Q: What does PBEsol on HSE06 geometries give for the Ca-Al pair (CaGa–AlGa) in wurtzite GaN (P6₃mc) (charge +1, spin 1, about C1 symmetry, nucleus: Ga with 4 N at 1.93 to 1.96 Å, 1.96 Å from the atom with the most spin) (remark: the isotropic part lacks core polarization)?
A: The gallium-69 contact hyperfine constant is -28.5 MHz and the anisotropic part (A∥ − a_iso)/2 of the ⁶⁹Ga hyperfine interaction is 1.11 MHz.